Calculated properties

When an In atom (neighbours O at 2.10, 2.21, 2.28, 2.37 and 2.45 Å; H at 1.84 Å; nearest metal In at 3.12 Å; 1.84 Å from the defect) at interstitial H (charge -1; as H on metal; nearest metals In at 1.8 Å, Zn at 1.9 Å, In at 2.5 Å, In at 2.8 Å and Zn at 2.8 Å) in amorphous ternary oxide containing indium and zinc in a mole ratio of 1 to 1 is calculated with r2SCAN meta-GGA (remark: such values missed their lab check, which had only other elements; a learned potential made the glass; usually not the lowest form at this charge; the sign means little, as η is near 1), the C_Q (e²qQ/h) of ¹¹⁵In is -324 MHz and the EFG asymmetry parameter η is 0.97. When a free-standing (100) slab, 2.99 nm thick, of Nb (Im-3m, No. 229) ([001] transport, 18 ML slab, 300 K) is calculated with PBEsol on rescaled r²SCAN geometries (remark: not checked against measurements), the Sharvin conductance per unit width is 55.6 G₀/nm, the Sharvin conductance per unit area is 1.46 ×10¹⁵ S/m², the ballistic conductance per unit area relative to bulk is 0.738 and the conductivity relative to bulk at the same constant relaxation time is 0.601. We ran CCSD(T)//ωB97X-D3(BJ) on bond scission in a free RhCl(NH2) molecule to form RhCl and NH2 (remark: not checked against measurements; a ground state's spin is unsure) and found that its D_0 is 2.56 eV. When the gas-phase reaction Sc2(N(CH3)2)6 → 2 Sc(N(CH3)2)3 is calculated with r²SCAN+rVV10//PBE0-D3(BJ) (remark: not checked against measurements), the dissociation enthalpy (T = 298 K) is 249.1 kJ mol⁻¹. We ran HSE06-D3//r²SCAN+rVV10 on AlCl3 adsorbed on an α-cristobalite SiO2(101) slab carrying 4.9 Si-CH3 per nm² (0.61 intact molecules per nm²) (remark: not checked against measurements; counts from the monomer, though the vapour can be largely dimers) and found that its binding energy to the surface (negative if bound) is -0.90 eV. We ran r²SCAN+rVV10 on the polar Pca2₁ phase of ZrO2 with 6.25 cat.% Y and compensating vacancies on 1.56% of O sites ((001) film, +3% biaxial strain, Zr30Y2O63 SQS cell, single domain, axis 1 = long axis, axis 3 ∥ P (fluorite reference)) (remark: not checked against measurements) and found that its C44 is 72 GPa, its C55 is 40 GPa and its C66 is 74 GPa. When rock salt AlN with B on 8.33% of the cation sites and Lu on 8.33% of the cation sites (stress-free, one quasi-random Al40B4Lu4N48 cell) is calculated with r²SCAN+rVV10, the ECN(N) is 4.4 and the mean N bond length is 1.903 Å. We ran rev-vdW-DF2 on RuO(CH2CHCHCH2) adsorbed on Ru(10-11) and found that its minimum Ru-Ru bond length between adsorbate and surface is 2.37 Å, its d_min(C–Ru), adsorbate C to surface Ru is 2.14 Å, its d_min(O–Ru), adsorbate O to surface Ru is 2.04 Å, its longest Ru–C bond in the adsorbed species is 2.43 Å, its length of the longest C-C bond within the adsorbed species is 1.45 Å and its intra-adsorbate Ru–O bond length is 1.99 Å.